Computed values

| crystal | case | functional | remark | spin-up minus spin-down s-electron count in the atomic PAW sphere [electrons] | l = 1 projected spin population in the atom's PAW augmentation sphere [electrons] | d spin density integrated over the atom's PAW sphere [electrons] |
|---|---|---|---|---|---|---|
| amorphous InGaZnO4 of low density (4.75 g/cm³) | Zn atom (neighbours O at 1.91, 1.93, 2.00 and 2.02 Å; nearest metal Ga at 2.75 Å; 4.55 Å from the defect) at an O vacancy (charge +1; the missing O was bonded to 2 In and 1 Ga; nearest metals Ga at 1.8 Å, In at 2.1 Å, Zn at 3.3 Å, In at 3.5 Å and In at 3.7 Å) | r2SCAN meta-GGA | a learned potential made the glass; this form is never the stable one in HSE06 | 0.004 | 0.004 | 0.004 |